Relaxed structures from a DFT study of interstitial H near the interface of pseudomorphic Al0.5Ga0.5N on GaN(0001)

They can include metastable forms and reference structures, such as a clean host or a free molecule. Learned potentials proposed many of the starting structures, and made any amorphous part.

A periodic cell (Al40Ga120HN160, charge -1), relaxed in r2SCAN:
321
Lattice="12.7344 0 0 0 11.0283 0 0 0 25.6158" pbc="T T T"
N -0.001 1.843 0.726
N 3.18 1.841 0.679
N 6.367 1.843 0.724
N 9.547 1.841 0.68
N 1.588 4.598 0.68
N 4.775 4.6 0.724
N 7.955 4.598 0.68
N 11.142 4.601 0.727
N 3.183 7.357 0.725
N 6.364 7.355 0.68
N 9.551 7.357 0.726
N 12.73 7.355 0.681
N 1.591 10.114 0.726
N 4.772 10.112 0.68
N 7.959 10.114 0.726
N 11.139 10.112 0.681
Ga 1.595 0.926 1.348
Ga 4.768 0.92 1.335
Ga 7.962 0.926 1.348
Ga 11.135 0.92 1.336
Ga 0.003 3.683 1.348
Ga 3.176 3.677 1.335
Ga 6.37 3.683 1.347
Ga 9.543 3.677 1.336
Ga 1.584 6.434 1.336
Ga 4.779 6.44 1.347
Ga 7.952 6.434 1.336
Ga 11.146 6.441 1.349
Ga 3.187 9.198 1.347
Ga 6.36 9.191 1.335
Ga 9.554 9.198 1.349
Ga 12.727 9.191 1.337
N 1.591 0.924 3.3
N 4.771 0.922 3.293
N 7.959 0.924 3.3
N 11.139 0.921 3.294
N -0.001 3.681 3.301
N 3.179 3.679 3.292
N 6.367 3.681 3.3
N 9.547 3.679 3.294
N 1.587 6.437 3.293
N 4.775 6.438 3.299
N 7.956 6.436 3.293
N 11.142 6.439 3.302
N 3.183 9.196 3.3
N 6.364 9.193 3.293
N 9.551 9.196 3.302
N 12.73 9.194 3.295
Ga 3.182 1.842 3.934
Ga 6.365 1.841 3.931
Ga 9.55 1.842 3.936
Ga 12.731 1.841 3.932
Ga 1.59 4.6 3.935
Ga 4.772 4.599 3.93
Ga 7.958 4.6 3.935
Ga 11.14 4.599 3.932
Ga 3.181 7.356 3.93
Ga 6.366 7.357 3.934
Ga 9.548 7.356 3.933
Ga 12.733 7.358 3.937
Ga 1.589 10.113 3.932
Ga 4.774 10.113 3.935
Ga 7.957 10.113 3.932
Ga 11.142 10.114 3.939
N 3.181 1.841 5.886
N 6.366 1.841 5.884
N 9.55 1.841 5.888
N 12.731 1.841 5.886
N 1.588 4.6 5.887
N 4.773 4.599 5.883
N 7.959 4.6 5.887
N 11.14 4.601 5.886
N 3.181 7.356 5.883
N 6.365 7.356 5.885
N 9.549 7.358 5.888
N 12.731 7.359 5.89
N 1.588 10.113 5.886
N 4.773 10.111 5.888
N 7.957 10.113 5.886
N 11.141 10.115 5.892
Ga 1.588 0.922 6.527
Ga 4.773 0.922 6.523
Ga 7.957 0.922 6.527
Ga 11.141 0.924 6.532
Ga 3.181 3.681 6.523
Ga 6.364 3.68 6.523
Ga 9.55 3.679 6.526
Ga 12.73 3.679 6.525
Ga 1.589 6.44 6.525
Ga 4.772 6.438 6.524
Ga 7.957 6.439 6.525
Ga 11.14 6.438 6.529
Ga 3.179 9.193 6.526
Ga 6.367 9.193 6.526
Ga 9.548 9.195 6.531
Ga 12.733 9.196 6.531
N 1.587 0.922 8.478
N 4.773 0.919 8.471
N 7.958 0.922 8.478
N 11.14 0.925 8.485
N 3.178 3.682 8.47
N 6.365 3.681 8.473
N 9.551 3.678 8.475
N 12.726 3.677 8.477
N 1.587 6.443 8.473
N 4.771 6.439 8.475
N 7.957 6.441 8.475
N 11.139 6.439 8.483
N 3.175 9.191 8.477
N 6.369 9.19 8.475
N 9.548 9.197 8.485
N 12.732 9.198 8.483
Ga -0.001 1.841 9.13
Ga 3.182 1.842 9.112
Ga 6.364 1.84 9.115
Ga 9.547 1.842 9.126
Ga 1.583 4.604 9.106
Ga 4.771 4.599 9.114
Ga 7.961 4.602 9.108
Ga 11.138 4.599 9.123
Ga 3.18 7.353 9.125
Ga 6.363 7.354 9.123
Ga 9.546 7.358 9.124
Ga 12.732 7.36 9.122
Ga 1.59 10.116 9.13
Ga 4.773 10.105 9.108
Ga 7.953 10.115 9.128
Ga 11.141 10.117 9.125
N 1.571 4.611 11.044
N 7.971 4.608 11.048
N 4.774 10.09 11.046
N 0.001 1.841 11.085
N 3.186 1.844 11.052
N 6.36 1.839 11.058
N 9.546 1.843 11.078
N 4.768 4.595 11.057
N 11.135 4.602 11.076
N 3.179 7.346 11.078
N 6.363 7.348 11.073
N 9.545 7.362 11.078
N 12.731 7.367 11.072
N 1.591 10.119 11.085
N 7.949 10.116 11.082
N 11.141 10.12 11.076
Ga 1.611 0.936 11.738
Ga 4.77 0.901 11.694
Ga 7.942 0.932 11.733
Ga 11.139 0.929 11.728
Ga 3.162 3.688 11.693
Ga 6.374 3.686 11.686
Ga 9.543 3.682 11.72
Ga 12.731 3.685 11.709
Ga 1.583 6.436 11.719
Ga 4.772 6.419 11.731
Ga 7.954 6.434 11.719
Ga 11.14 6.444 11.71
Ga 3.184 9.187 11.712
Ga 6.359 9.184 11.722
Ga 9.546 9.203 11.714
Ga 12.732 9.203 11.726
N 4.743 0.802 13.611
N 3.064 3.713 13.61
N 6.462 3.736 13.598
N 11.112 0.915 13.691
N 1.668 0.97 13.686
N 7.96 0.958 13.678
N 0.009 3.704 13.66
N 9.527 3.667 13.684
N 1.539 6.433 13.682
N 4.803 6.417 13.678
N 7.938 6.428 13.684
N 11.169 6.467 13.663
N 6.339 9.149 13.685
N 3.205 9.184 13.663
N 9.577 9.226 13.665
N 12.702 9.194 13.69
Ga 0.025 1.846 14.279
Al 9.532 1.844 14.267
Al 3.316 1.92 14.311
Ga 6.256 1.895 14.308
Ga 4.765 4.478 14.307
Al 1.565 4.612 14.253
Al 7.968 4.606 14.256
Ga 11.137 4.605 14.279
Ga 3.188 7.33 14.278
Al 6.357 7.331 14.268
Ga 9.547 7.371 14.278
Al 12.729 7.373 14.267
Ga 1.609 10.139 14.279
Al 4.772 10.081 14.253
Ga 7.942 10.132 14.277
Al 11.139 10.126 14.269
H 4.744 2.744 14.895
N 3.107 1.801 16.226
N 9.518 1.823 16.168
N 0.018 1.86 16.244
N 1.553 4.581 16.16
N 7.92 4.58 16.161
N 11.166 4.618 16.242
N 6.332 7.342 16.169
N 12.694 7.337 16.165
N 3.204 7.379 16.244
N 9.576 7.373 16.241
N 1.61 10.126 16.245
N 4.737 10.094 16.16
N 7.989 10.126 16.243
N 11.104 10.095 16.167
N 6.426 1.84 16.292
N 4.8 4.655 16.292
Al 1.573 0.917 16.817
Ga 4.762 0.928 16.809
Al 7.971 0.918 16.812
Ga 11.129 0.922 16.804
Al 0.002 3.683 16.8
Ga 3.179 3.671 16.81
Al 6.359 3.679 16.808
Ga 9.534 3.675 16.803
Ga 1.581 6.431 16.802
Ga 7.943 6.431 16.803
Al 11.142 6.439 16.8
Al 4.773 6.456 16.813
Al 3.181 9.202 16.799
Ga 6.355 9.195 16.802
Al 9.55 9.195 16.801
Ga 12.721 9.188 16.804
N 1.609 0.937 18.717
N 8.001 0.937 18.713
N 0.03 3.701 18.7
N 6.4 3.703 18.71
N 4.805 6.471 18.714
N 11.173 6.457 18.699
N 3.212 9.218 18.7
N 9.583 9.212 18.7
N 4.739 0.902 18.78
N 11.106 0.904 18.771
N 3.144 3.664 18.781
N 9.514 3.661 18.77
N 1.554 6.419 18.77
N 7.923 6.419 18.77
N 6.332 9.179 18.771
N 12.695 9.173 18.77
Ga -0.001 1.847 19.339
Al 3.171 1.838 19.329
Ga 6.373 1.844 19.328
Al 9.545 1.839 19.338
Al 1.583 4.597 19.335
Ga 4.777 4.609 19.328
Al 7.95 4.597 19.335
Ga 11.145 4.603 19.332
Ga 3.184 7.365 19.336
Al 6.36 7.358 19.336
Ga 9.554 7.36 19.333
Al 12.725 7.353 19.333
Ga 1.592 10.115 19.338
Al 4.767 10.112 19.335
Ga 7.964 10.116 19.337
Al 11.134 10.111 19.333
N 3.143 1.821 21.229
N 9.514 1.823 21.233
N 1.55 4.58 21.231
N 7.922 4.58 21.231
N 6.331 7.337 21.232
N 12.694 7.335 21.229
N 4.736 10.091 21.232
N 11.103 10.093 21.23
N 0.025 1.862 21.304
N 6.396 1.86 21.3
N 4.803 4.619 21.3
N 11.17 4.618 21.299
N 3.209 7.375 21.303
N 9.579 7.375 21.299
N 1.618 10.129 21.304
N 7.988 10.13 21.303
Al 1.592 0.926 21.864
Ga 4.763 0.919 21.859
Al 7.96 0.926 21.864
Ga 11.13 0.918 21.866
Al 0 3.684 21.867
Ga 3.172 3.675 21.859
Al 6.367 3.683 21.862
Ga 9.539 3.676 21.864
Ga 1.579 6.433 21.864
Al 4.776 6.44 21.863
Ga 7.948 6.433 21.864
Al 11.143 6.44 21.865
Al 3.184 9.197 21.867
Ga 6.355 9.19 21.865
Al 9.552 9.196 21.866
Ga 12.721 9.188 21.864
N 1.625 0.944 23.762
N 4.738 0.903 23.823
N 7.993 0.944 23.762
N 11.105 0.903 23.827
N 0.033 3.702 23.763
N 3.146 3.661 23.823
N 6.401 3.701 23.76
N 9.514 3.661 23.826
N 1.554 6.418 23.826
N 7.923 6.418 23.826
N 4.809 6.459 23.761
N 11.176 6.458 23.762
N 3.217 9.216 23.764
N 6.33 9.175 23.826
N 9.585 9.215 23.762
N 12.697 9.174 23.826
Ga 0.002 1.845 24.389
Al 3.178 1.841 24.395
Ga 6.369 1.845 24.387
Al 9.545 1.841 24.398
Al 1.587 4.598 24.397
Ga 4.777 4.602 24.386
Al 7.953 4.598 24.397
Ga 11.145 4.603 24.39
Ga 3.186 7.359 24.389
Al 6.362 7.355 24.397
Ga 9.553 7.359 24.39
Al 12.729 7.355 24.398
Ga 1.594 10.117 24.389
Al 4.77 10.113 24.397
Ga 7.962 10.117 24.389
Al 11.137 10.111 24.399

A periodic cell (Al40Ga120HN160, charge +1), relaxed in r2SCAN:
321
Lattice="12.7344 0 0 0 11.0283 0 0 0 25.6158" pbc="T T T"
N 0.002 1.84 0.731
N 3.182 1.837 0.685
N 6.37 1.839 0.73
N 9.55 1.838 0.683
N 1.591 4.594 0.686
N 4.778 4.596 0.731
N 7.958 4.594 0.684
N 11.145 4.596 0.73
N 3.186 7.353 0.732
N 6.366 7.351 0.685
N 9.553 7.354 0.729
N 12.733 7.351 0.685
N 1.594 10.111 0.732
N 4.774 10.108 0.685
N 7.961 10.111 0.729
N 11.141 10.109 0.684
Ga 4.771 0.916 1.342
Ga 11.137 0.917 1.342
Ga 3.179 3.673 1.343
Ga 9.546 3.673 1.342
Ga 1.586 6.43 1.343
Ga 7.954 6.43 1.341
Ga 6.363 9.187 1.342
Ga 12.728 9.188 1.342
Ga 1.597 0.923 1.355
Ga 7.965 0.922 1.353
Ga 0.005 3.68 1.355
Ga 6.374 3.679 1.354
Ga 4.782 6.436 1.355
Ga 11.148 6.437 1.354
Ga 3.189 9.194 1.355
Ga 9.556 9.194 1.353
N 1.593 0.92 3.308
N 4.773 0.917 3.299
N 7.96 0.919 3.306
N 11.14 0.918 3.299
N 0.001 3.677 3.308
N 3.181 3.674 3.3
N 6.368 3.676 3.307
N 9.548 3.674 3.299
N 1.589 6.431 3.3
N 4.776 6.434 3.307
N 7.956 6.431 3.299
N 11.143 6.434 3.307
N 3.185 9.191 3.308
N 6.364 9.188 3.299
N 9.551 9.191 3.306
N 12.731 9.188 3.299
Ga 3.184 1.838 3.937
Ga 6.366 1.837 3.933
Ga 9.55 1.838 3.936
Ga 12.732 1.837 3.933
Ga 1.592 4.595 3.938
Ga 4.774 4.594 3.934
Ga 7.959 4.595 3.936
Ga 11.14 4.594 3.933
Ga 0 7.352 3.937
Ga 3.182 7.351 3.934
Ga 6.367 7.352 3.937
Ga 9.548 7.351 3.933
Ga 1.59 10.108 3.933
Ga 4.776 10.109 3.937
Ga 7.957 10.108 3.933
Ga 11.142 10.109 3.936
N 3.182 1.837 5.894
N 6.365 1.836 5.891
N 9.548 1.837 5.893
N 12.731 1.836 5.892
N 1.59 4.594 5.895
N 4.773 4.593 5.893
N 7.957 4.594 5.893
N 11.14 4.593 5.892
N 3.181 7.35 5.893
N 6.365 7.351 5.894
N 9.547 7.351 5.891
N 12.732 7.351 5.894
N 1.589 10.107 5.891
N 4.774 10.108 5.894
N 7.956 10.108 5.891
N 11.14 10.108 5.893
Ga 1.589 0.917 6.52
Ga 4.774 0.917 6.522
Ga 7.956 0.917 6.522
Ga 11.139 0.917 6.521
Ga 3.182 3.675 6.523
Ga 6.365 3.674 6.522
Ga 9.547 3.674 6.521
Ga 12.731 3.674 6.522
Ga 1.589 6.432 6.523
Ga 4.773 6.431 6.522
Ga 7.957 6.432 6.522
Ga 11.139 6.432 6.52
Ga 3.181 9.189 6.521
Ga 6.365 9.189 6.523
Ga 9.547 9.188 6.522
Ga 12.732 9.19 6.521
N 1.588 0.915 8.482
N 4.773 0.916 8.481
N 7.955 0.916 8.483
N 11.137 0.916 8.479
N 3.18 3.674 8.484
N 6.363 3.673 8.483
N 9.545 3.674 8.48
N 12.729 3.674 8.485
N 1.588 6.431 8.484
N 4.772 6.431 8.483
N 7.954 6.431 8.481
N 11.137 6.432 8.482
N 3.18 9.188 8.483
N 6.364 9.187 8.482
N 9.546 9.188 8.483
N 12.73 9.189 8.48
Ga 3.182 1.833 9.104
Ga 6.363 1.835 9.111
Ga 9.547 1.836 9.108
Ga 12.729 1.831 9.105
Ga 1.588 4.593 9.107
Ga 4.773 4.593 9.108
Ga 7.956 4.594 9.108
Ga 11.134 4.594 9.105
Ga 3.181 7.35 9.108
Ga 6.365 7.351 9.109
Ga 9.544 7.35 9.11
Ga 12.729 7.352 9.104
Ga 1.587 10.105 9.109
Ga 4.774 10.107 9.108
Ga 7.954 10.107 9.112
Ga 11.138 10.107 9.107
N 3.183 1.831 11.066
N 6.362 1.834 11.075
N 9.548 1.837 11.069
N 12.727 1.828 11.069
N 1.587 4.592 11.076
N 4.771 4.591 11.074
N 7.955 4.594 11.069
N 11.129 4.594 11.069
N 3.179 7.349 11.073
N 6.363 7.349 11.07
N 9.541 7.349 11.074
N 12.727 7.354 11.065
N 1.585 10.104 11.073
N 4.774 10.106 11.069
N 7.952 10.105 11.075
N 11.138 10.108 11.067
Ga 1.589 0.914 11.69
Ga 4.773 0.912 11.703
Ga 7.957 0.916 11.696
Ga 11.133 0.913 11.703
Ga 3.185 3.665 11.686
Ga 6.367 3.672 11.694
Ga 9.54 3.672 11.703
Ga 12.716 3.666 11.669
Ga 1.582 6.44 11.686
Ga 4.773 6.431 11.695
Ga 7.951 6.43 11.706
Ga 11.135 6.434 11.691
Ga 3.181 9.19 11.693
Ga 6.362 9.185 11.707
Ga 9.546 9.189 11.695
Ga 12.725 9.19 11.702
N 0.003 3.679 13.636
N 1.62 0.933 13.652
N 4.744 0.894 13.676
N 7.988 0.935 13.655
N 11.107 0.9 13.676
N 3.145 3.649 13.668
N 6.394 3.69 13.656
N 9.513 3.658 13.677
N 1.548 6.412 13.667
N 4.796 6.445 13.66
N 7.921 6.413 13.678
N 11.166 6.451 13.652
N 3.209 9.204 13.655
N 6.333 9.166 13.678
N 9.578 9.207 13.654
N 12.697 9.173 13.675
Al 1.559 4.575 14.117
Al 3.184 1.825 14.243
Al 12.722 7.357 14.242
Ga 6.368 1.832 14.266
Al 9.547 1.838 14.253
Ga 12.73 1.826 14.256
Ga 4.776 4.586 14.255
Al 7.956 4.595 14.254
Ga 11.129 4.599 14.256
Al 6.362 7.348 14.257
Ga 3.176 7.354 14.254
Ga 9.542 7.354 14.266
Ga 1.587 10.106 14.264
Al 4.776 10.102 14.251
Ga 7.956 10.107 14.267
Al 11.135 10.11 14.251
H 2.51 5.127 15.915
N 3.163 1.777 16.148
N 1.635 4.618 16.094
N 12.669 7.362 16.147
N 9.523 1.827 16.152
N 0.052 1.877 16.222
N 6.399 1.853 16.23
N 4.789 4.599 16.233
N 7.934 4.578 16.153
N 11.201 4.622 16.222
N 6.324 7.323 16.156
N 3.192 7.355 16.233
N 9.573 7.373 16.228
N 1.618 10.121 16.229
N 4.746 10.073 16.15
N 7.986 10.127 16.229
N 11.102 10.109 16.151
Al 1.597 0.908 16.8
Ga 4.795 0.88 16.805
Al 7.969 0.922 16.796
Ga 11.135 0.929 16.799
Al 6.39 3.675 16.796
Ga 9.55 3.675 16.799
Al 12.73 3.675 16.8
Al 4.78 6.434 16.81
Ga 7.948 6.43 16.803
Al 11.129 6.445 16.799
Al 3.192 9.199 16.797
Ga 6.365 9.177 16.803
Al 9.551 9.199 16.796
Ga 12.705 9.221 16.805
Ga 3.296 3.529 16.883
Ga 1.517 6.6 16.883
N 1.633 0.939 18.69
N 8 0.943 18.688
N 0.058 3.71 18.671
N 6.406 3.697 18.688
N 4.808 6.451 18.697
N 11.179 6.459 18.689
N 3.22 9.209 18.689
N 9.588 9.215 18.689
N 4.748 0.897 18.761
N 11.12 0.91 18.755
N 3.16 3.645 18.784
N 9.53 3.663 18.755
N 1.552 6.427 18.785
N 7.928 6.416 18.759
N 6.337 9.17 18.76
N 12.701 9.176 18.761
Ga 0.016 1.845 19.336
Ga 6.382 1.841 19.339
Al 9.551 1.84 19.333
Al 1.594 4.596 19.346
Al 7.962 4.595 19.334
Ga 11.155 4.607 19.336
Al 6.368 7.351 19.338
Ga 9.555 7.363 19.338
Ga 1.6 10.112 19.342
Al 4.776 10.103 19.339
Ga 7.969 10.117 19.336
Al 11.136 10.115 19.336
Al 3.184 1.813 19.36
Ga 4.803 4.604 19.356
Ga 3.205 7.367 19.357
Al 12.71 7.363 19.361
N 3.152 1.814 21.237
N 9.519 1.82 21.221
N 1.562 4.577 21.225
N 7.927 4.575 21.222
N 6.333 7.331 21.225
N 12.697 7.336 21.237
N 4.741 10.088 21.226
N 11.109 10.093 21.224
N 0.036 1.862 21.29
N 6.401 1.857 21.294
N 4.811 4.614 21.302
N 11.181 4.615 21.289
N 3.217 7.372 21.302
N 9.584 7.372 21.294
N 1.625 10.128 21.296
N 7.992 10.129 21.293
Al 1.597 0.922 21.877
Ga 4.774 0.911 21.877
Al 7.967 0.923 21.869
Ga 11.135 0.918 21.869
Al 0.008 3.681 21.874
Ga 3.179 3.67 21.878
Al 6.379 3.678 21.874
Ga 9.546 3.672 21.869
Ga 1.583 6.431 21.879
Al 4.784 6.438 21.878
Ga 7.952 6.428 21.871
Al 11.145 6.437 21.875
Al 3.19 9.197 21.877
Ga 6.362 9.185 21.872
Al 9.557 9.196 21.87
Ga 12.724 9.192 21.877
N 1.628 0.941 23.765
N 4.744 0.899 23.828
N 7.997 0.941 23.76
N 11.111 0.901 23.823
N 0.038 3.699 23.762
N 3.151 3.657 23.828
N 6.406 3.697 23.763
N 9.519 3.658 23.822
N 1.559 6.414 23.828
N 7.926 6.414 23.824
N 4.813 6.455 23.766
N 11.179 6.454 23.764
N 3.22 9.212 23.765
N 6.334 9.171 23.825
N 9.588 9.212 23.761
N 12.701 9.172 23.828
Ga 0.006 1.842 24.399
Al 3.182 1.836 24.407
Ga 6.376 1.841 24.399
Al 9.549 1.838 24.403
Al 1.59 4.594 24.408
Ga 4.784 4.598 24.4
Al 7.959 4.594 24.404
Ga 11.149 4.599 24.399
Ga 3.19 7.356 24.401
Al 6.366 7.351 24.406
Ga 9.556 7.357 24.398
Al 12.731 7.351 24.406
Ga 1.598 10.113 24.401
Al 4.775 10.107 24.407
Ga 7.966 10.114 24.396
Al 11.14 10.11 24.405

A periodic cell (Al40Ga120HN160, net moment 1 μB), relaxed in r2SCAN:
321
Lattice="12.7344 0 0 0 11.0283 0 0 0 25.6158" pbc="T T T"
N 0.001 1.84 0.728
N 3.181 1.838 0.682
N 6.368 1.84 0.726
N 9.548 1.838 0.68
N 1.589 4.595 0.682
N 4.776 4.597 0.728
N 7.956 4.594 0.68
N 11.144 4.596 0.728
N 3.184 7.353 0.728
N 6.364 7.352 0.68
N 9.552 7.354 0.726
N 12.732 7.351 0.682
N 1.593 10.111 0.729
N 4.773 10.109 0.68
N 7.96 10.111 0.722
N 11.14 10.109 0.68
Ga 4.769 0.917 1.337
Ga 7.963 0.922 1.347
Ga 11.136 0.917 1.337
Ga 3.177 3.674 1.339
Ga 6.371 3.68 1.349
Ga 9.545 3.674 1.337
Ga 1.585 6.43 1.339
Ga 7.953 6.431 1.335
Ga 3.189 9.193 1.35
Ga 6.362 9.188 1.335
Ga 9.555 9.194 1.347
Ga 12.727 9.187 1.338
Ga 1.596 0.924 1.351
Ga 0.005 3.68 1.351
Ga 4.78 6.437 1.351
Ga 11.147 6.437 1.351
N 1.593 0.923 3.304
N 4.772 0.919 3.293
N 7.96 0.92 3.297
N 11.141 0.919 3.294
N 0.002 3.679 3.304
N 3.18 3.676 3.297
N 6.367 3.678 3.301
N 9.549 3.676 3.293
N 1.589 6.431 3.297
N 4.776 6.434 3.304
N 7.956 6.433 3.29
N 11.145 6.434 3.304
N 3.185 9.19 3.301
N 6.365 9.19 3.29
N 9.551 9.192 3.298
N 12.731 9.188 3.294
Ga 3.185 1.841 3.935
Ga 6.367 1.837 3.925
Ga 9.55 1.838 3.928
Ga 12.732 1.84 3.931
Ga 1.592 4.596 3.938
Ga 4.773 4.594 3.931
Ga 7.959 4.597 3.928
Ga 11.142 4.594 3.931
Ga 0.002 7.352 3.935
Ga 3.18 7.351 3.931
Ga 6.369 7.354 3.928
Ga 9.548 7.353 3.925
Ga 1.59 10.109 3.924
Ga 4.777 10.11 3.928
Ga 7.957 10.11 3.926
Ga 11.142 10.11 3.928
N 3.184 1.843 5.895
N 6.369 1.837 5.881
N 9.548 1.838 5.883
N 12.732 1.843 5.893
N 1.591 4.596 5.9
N 4.772 4.593 5.893
N 7.959 4.598 5.883
N 11.144 4.593 5.893
N 0.003 7.352 5.895
N 3.179 7.351 5.893
N 6.369 7.354 5.883
N 9.548 7.354 5.881
N 1.591 10.11 5.879
N 4.777 10.109 5.883
N 7.958 10.11 5.883
N 11.14 10.11 5.883
Ga 1.59 0.917 6.51
Ga 4.78 0.918 6.511
Ga 7.958 0.918 6.517
Ga 11.137 0.918 6.512
Ga 0.001 3.679 6.53
Ga 3.181 3.679 6.531
Ga 6.37 3.673 6.511
Ga 9.547 3.674 6.512
Ga 1.591 6.431 6.531
Ga 4.779 6.436 6.51
Ga 7.959 6.434 6.516
Ga 11.136 6.436 6.51
Ga -0.001 9.196 6.511
Ga 3.183 9.195 6.511
Ga 6.368 9.191 6.516
Ga 9.548 9.191 6.516
N 1.591 0.912 8.469
N 4.784 0.917 8.468
N 7.959 0.918 8.478
N 11.135 0.917 8.469
N 0.006 3.68 8.515
N 3.178 3.68 8.512
N 6.373 3.672 8.47
N 9.546 3.673 8.468
N 1.592 6.427 8.512
N 4.783 6.438 8.468
N 7.959 6.433 8.474
N 11.134 6.438 8.469
N 3.185 9.198 8.471
N 6.37 9.191 8.474
N 9.548 9.19 8.477
N 12.732 9.198 8.468
Ga 3.188 1.817 9.084
Ga 6.369 1.837 9.109
Ga 9.548 1.839 9.107
Ga 12.729 1.817 9.089
Ga 1.593 4.596 9.142
Ga 4.795 4.604 9.087
Ga 7.96 4.597 9.104
Ga 11.121 4.604 9.089
Ga 3.201 7.365 9.087
Ga 6.374 7.357 9.107
Ga 9.543 7.355 9.11
Ga 12.716 7.366 9.085
Ga 1.59 10.105 9.107
Ga 4.782 10.11 9.103
Ga 7.957 10.11 9.111
Ga 11.137 10.111 9.104
N 3.194 1.798 11.041
N 12.722 1.798 11.049
N 4.809 4.608 11.046
N 11.103 4.608 11.048
N 3.212 7.378 11.046
N 12.703 7.381 11.041
N 6.366 1.839 11.073
N 9.55 1.842 11.068
N 7.961 4.602 11.064
N 6.373 7.355 11.067
N 9.543 7.352 11.073
N 1.588 10.104 11.072
N 4.788 10.109 11.064
N 7.955 10.109 11.074
N 11.132 10.11 11.064
N 1.595 4.598 11.264
Ga 3.299 3.607 11.622
Ga 12.619 3.611 11.62
Ga 1.589 6.571 11.622
Ga 1.592 0.911 11.698
Ga 4.791 0.902 11.712
Ga 7.959 0.918 11.701
Ga 11.121 0.903 11.713
Ga 6.389 3.676 11.701
Ga 9.528 3.674 11.713
Ga 4.787 6.441 11.696
Ga 7.956 6.434 11.712
Ga 11.132 6.441 11.699
Ga 3.197 9.213 11.7
Ga 6.37 9.187 11.712
Ga 9.545 9.189 11.702
Ga 12.718 9.21 11.711
Al 1.598 4.6 13.379
N 3.18 3.644 13.617
N 0.002 3.678 13.6
N 1.562 6.448 13.617
N 1.623 0.942 13.653
N 4.742 0.902 13.681
N 7.99 0.938 13.658
N 11.113 0.902 13.684
N 6.398 3.697 13.658
N 9.521 3.66 13.684
N 7.927 6.415 13.683
N 11.178 6.45 13.654
N 4.804 6.45 13.653
N 3.216 9.209 13.657
N 6.335 9.172 13.683
N 9.582 9.208 13.658
N 12.702 9.172 13.681
Ga 0.004 1.84 14.274
Al 3.181 1.841 14.258
Ga 6.369 1.839 14.274
Al 9.55 1.838 14.264
Ga 4.775 4.6 14.271
Al 7.959 4.597 14.264
Ga 11.146 4.599 14.275
Al 0 7.349 14.258
Ga 3.187 7.351 14.271
Al 6.368 7.353 14.263
Ga 9.551 7.354 14.275
Ga 1.593 10.111 14.274
Al 4.777 10.109 14.264
Ga 7.96 10.11 14.275
Al 11.14 10.109 14.264
H 1.576 4.587 15.396
N 3.149 1.827 16.155
N 9.515 1.819 16.16
N 0.026 1.86 16.235
N 6.395 1.856 16.235
N 4.8 4.61 16.232
N 7.924 4.577 16.159
N 11.174 4.608 16.235
N 6.329 7.33 16.159
N 12.707 7.331 16.156
N 3.207 7.37 16.231
N 9.583 7.366 16.235
N 1.62 10.132 16.235
N 4.741 10.09 16.159
N 7.987 10.125 16.235
N 11.107 10.088 16.159
N 1.556 4.576 16.405
Al 1.595 0.926 16.804
Ga 4.77 0.911 16.805
Al 7.961 0.92 16.801
Ga 11.127 0.909 16.806
Al 6.375 3.678 16.801
Ga 9.535 3.67 16.806
Al 4.777 6.436 16.804
Ga 7.95 6.429 16.806
Al 11.148 6.435 16.804
Al 3.189 9.199 16.801
Ga 6.359 9.184 16.805
Al 9.553 9.191 16.801
Ga 12.723 9.191 16.806
Ga 3.225 3.643 16.86
Al 12.686 3.649 16.862
Ga 1.583 6.488 16.86
N 1.626 0.942 18.697
N 7.992 0.94 18.694
N 0.022 3.69 18.733
N 6.399 3.698 18.693
N 4.807 6.452 18.696
N 11.179 6.452 18.697
N 3.217 9.21 18.694
N 9.584 9.209 18.694
N 4.74 0.9 18.764
N 11.108 0.899 18.765
N 3.158 3.652 18.799
N 9.516 3.658 18.765
N 1.558 6.425 18.799
N 7.925 6.414 18.764
N 6.333 9.171 18.764
N 12.7 9.171 18.765
Ga 6.373 1.843 19.337
Al 9.543 1.835 19.336
Al 7.952 4.593 19.336
Al 6.362 7.35 19.336
Ga 9.556 7.357 19.337
Ga 1.598 10.113 19.339
Al 4.771 10.106 19.336
Ga 7.965 10.113 19.336
Al 11.134 10.105 19.337
Ga 0.004 1.831 19.355
Al 3.179 1.828 19.353
Al 1.585 4.592 19.356
Ga 4.79 4.603 19.354
Ga 11.138 4.603 19.355
Ga 3.197 7.363 19.354
Al 12.723 7.354 19.353
N 3.146 1.814 21.237
N 9.514 1.818 21.226
N 1.555 4.575 21.239
N 7.921 4.574 21.226
N 6.33 7.331 21.225
N 12.694 7.333 21.237
N 4.738 10.088 21.226
N 11.105 10.088 21.226
N 0.029 1.852 21.308
N 6.397 1.857 21.296
N 4.808 4.615 21.306
N 11.169 4.615 21.308
N 3.216 7.372 21.306
N 9.58 7.37 21.296
N 1.622 10.127 21.297
N 7.989 10.127 21.294
Al 1.595 0.919 21.877
Ga 4.767 0.912 21.872
Al 7.962 0.922 21.867
Ga 11.129 0.912 21.872
Al 0.001 3.678 21.875
Ga 3.175 3.67 21.875
Al 6.372 3.678 21.872
Ga 9.537 3.67 21.872
Ga 1.581 6.43 21.875
Al 4.781 6.437 21.876
Ga 7.948 6.428 21.868
Al 11.143 6.437 21.877
Al 3.188 9.195 21.873
Ga 6.357 9.185 21.867
Al 9.553 9.193 21.868
Ga 12.723 9.187 21.873
N 1.627 0.939 23.766
N 4.741 0.899 23.826
N 7.994 0.94 23.759
N 11.106 0.899 23.826
N 0.034 3.697 23.765
N 3.148 3.656 23.828
N 6.403 3.697 23.762
N 9.514 3.656 23.826
N 1.556 6.414 23.828
N 7.923 6.413 23.823
N 4.811 6.455 23.765
N 11.177 6.455 23.765
N 3.218 9.212 23.764
N 6.331 9.17 23.822
N 9.586 9.211 23.759
N 12.699 9.171 23.827
Ga 0.003 1.841 24.396
Al 3.18 1.836 24.403
Ga 6.372 1.841 24.394
Al 9.546 1.836 24.401
Al 1.588 4.594 24.404
Ga 4.78 4.598 24.396
Al 7.955 4.594 24.402
Ga 11.146 4.598 24.396
Ga 3.188 7.356 24.396
Al 6.364 7.351 24.401
Ga 9.554 7.356 24.394
Al 12.73 7.351 24.403
Ga 1.596 10.112 24.398
Al 4.772 10.108 24.402
Ga 7.963 10.113 24.39
Al 11.138 10.108 24.402
